DFT results

TM run on Ca5Au2Sn (Fmmm), Pt substituting for Au, 1 in 8 finished: density of states within about 0.4 eV of the Fermi energy = 0.636 states/eV per atom
DFT-r2SCAN run on InRh2Zr2 (P4/mbm, tetragonal) finished: density of states within about 0.4 eV of the Fermi energy = 0.624 states/eV per atom
DFT-PBEsol run on orthorhombic VCaO3 (Pnma, orthorhombic) finished: density of states within about 0.4 eV of the Fermi energy = 0.362 states/eV per atom
HISS run on IrNi2 (I4/mmm) finished: density of states within about 0.4 eV of the Fermi energy = 0.731 states/eV per atom, Hill-averaged shear modulus G_H = 116.7 GPa, E_VRH = 306.9 GPa, single-crystal elastic constant C11 = 397.7 GPa, single-crystal elastic constant C12 = 224.6 GPa, single-crystal elastic constant C13 = 245.0 GPa
DFT-PBEsol run on Zr3TiNb2N6 (P1), neutral O interstitial, 24-atom cell finished: density of states within about 0.4 eV of the Fermi energy = 0.333 states/eV per atom
DFT-PBEsol run on Mg2Pd3Si (R-3m) finished: density of states within about 0.4 eV of the Fermi energy = 0.260 states/eV per atom
TM run on Sc4AsSe3 (I4/mmm), P substituting for As, 1 in 4 finished: density of states within about 0.4 eV of the Fermi energy = 0.489 states/eV per atom
DFT-PBEsol run on AlGa6Mg (P4/mmm, tetragonal) finished: density of states within about 0.4 eV of the Fermi energy = 0.379 states/eV per atom
DFT-HSE06 run on RhLaSb2 (C2/m, monoclinic) finished: density of states within about 0.4 eV of the Fermi energy = 0.579 states/eV per atom
DFT-r2SCAN run on ordered Sn0.25Si0.75 (Pm, monoclinic) finished: density of states within about 0.4 eV of the Fermi energy = 0.102 states/eV per atom
DFT-PBEsol run on Cu2Pt9Ta (P4/mmm, tetragonal), neutral Pt monovacancy (site 1 of 4), supercell size: 24 atoms finished: density of states within about 0.4 eV of the Fermi energy = 0.872 states/eV per atom
PBEsol+SOC run on L12 Pd3V finished: density of states within about 0.4 eV of the Fermi energy = 1.051 states/eV per atom, highest spin moment of any atom = 1.303 μ_B, maximum magnitude of the site-projected orbital moment = 0.024 μ_B
DFT-HSE06 run on PtTi3Si4 (Pm, monoclinic), neutral Ti monovacancy (site 2 of 3), supercell size: 32 atoms finished: density of states within about 0.4 eV of the Fermi energy = 0.392 states/eV per atom
DFT-r2SCAN run on YMg15 (P-6m2, hexagonal) finished: density of states within about 0.4 eV of the Fermi energy = 0.443 states/eV per atom
DFT-PBEsol run on Y4PSe2S (P2/m, monoclinic) finished: density of states within about 0.4 eV of the Fermi energy = 0.371 states/eV per atom
DFT-PBEsol run on GaK (Pnma, orthorhombic), neutral Ga monovacancy, supercell size: 32 atoms finished: density of states within about 0.4 eV of the Fermi energy = 0.398 states/eV per atom
TPSS run on ordered Hf0.5Ti0.5N (P-3m1, trigonal) finished: density of states within about 0.4 eV of the Fermi energy = 0.358 states/eV per atom
AM05 run on Pd3V2 (I4/mmm, tetragonal), Pt replacing Pd (next to 4 Pd and 8 V), 1/15 substitution finished: density of states within about 0.4 eV of the Fermi energy = 0.989 states/eV per atom
DFT-PBEsol run on PtU2C2 (I4/mmm, tetragonal), neutral U monovacancy, supercell size: 25 atoms finished: density of states within about 0.4 eV of the Fermi energy = 1.681 states/eV per atom, spin polarisation in the vicinity of the Fermi level = 43.69 %, total spin magnetic moment of the cell = 8.081 μ_B, highest spin moment of any atom = 0.858 μ_B
BLYP run on ordered VW0.5Mo0.5Si4 (P2/m, monoclinic), Hf replacing vanadium (site 2 of 2), 1/4 substitution finished: density of states within about 0.4 eV of the Fermi energy = 0.306 states/eV per atom
HSE12s run on ZrHfCN (P4mm, tetragonal), Nb replacing Zr (next to 2 C and 4 N), 1/12 substitution finished: density of states within about 0.4 eV of the Fermi energy = 0.191 states/eV per atom
vdW-DF2 run on CuPdPtFe (I-4m2, tetragonal), Au replacing Pt, 1/8 substitution finished: density of states within about 0.4 eV of the Fermi energy = 0.657 states/eV per atom, spin polarisation in the vicinity of the Fermi level = -54.65 %, total spin magnetic moment of the cell = 29.43 μ_B, highest spin moment of any atom = 3.024 μ_B
DFT-PBEsol run on CrB-type yttrium monosilicide (Cmcm, orthorhombic), Zr replacing Y, 1/16 substitution finished: density of states within about 0.4 eV of the Fermi energy = 0.533 states/eV per atom
DFT-r2SCAN run on SFMO (I4/m, tetragonal), Nb replacing Mo, 1/4 substitution finished: density of states within about 0.4 eV of the Fermi energy = 0.160 states/eV per atom, spin polarisation in the vicinity of the Fermi level = -99.07 %, total spin magnetic moment of the cell = 17 μ_B, highest spin moment of any atom = 3.886 μ_B
HSE06+D3(BJ) run on ordered PtS0.5Se0.75Te0.75 (P1, triclinic), neutral antisite Te on the Pt sublattice (next to 2 S and 4 Te), supercell size: 24 atoms finished: density of states within about 0.4 eV of the Fermi energy = 0.184 states/eV per atom
BEEF-vdW run on Cu17In2 (R-3m), Ni substituting for Cu (14-fold site), 1 in 34 finished: density of states within about 0.4 eV of the Fermi energy = 0.348 states/eV per atom
rVV10 run on Sb4AsTe7 (P-3m1, trigonal) finished: density of states within about 0.4 eV of the Fermi energy = 0.397 states/eV per atom, Hill-averaged shear modulus G_H = 12.27 GPa, E_VRH = 33.18 GPa, single-crystal elastic constant C11 = 56.25 GPa, single-crystal elastic constant C12 = 39.54 GPa, single-crystal elastic constant C13 = 27.15 GPa
OFR2 run on Mo2TiWTe8 (P-6m2, hexagonal) finished: density of states within about 0.4 eV of the Fermi energy = 0.269 states/eV per atom
DFT-HSE06 run on Cu2UAs2 (P-3m1, trigonal) finished: density of states within about 0.4 eV of the Fermi energy = 0.161 states/eV per atom, spin polarisation in the vicinity of the Fermi level = 94.07 %, highest spin moment of any atom = 1.897 μ_B
DFT-r2SCAN run on CrB-type strontium monogermanide, Ba replacing Sr, 1/16 substitution finished: density of states within about 0.4 eV of the Fermi energy = 0.333 states/eV per atom
WC run on Hf5Si4 (P-31m), neutral Hf vacancy (8-fold site), 54-atom cell finished: density of states within about 0.4 eV of the Fermi energy = 0.472 states/eV per atom
HSEsol run on FeTa4P (P4/mcc, tetragonal), Nb replacing Ta, 1/16 substitution finished: density of states within about 0.4 eV of the Fermi energy = 0.535 states/eV per atom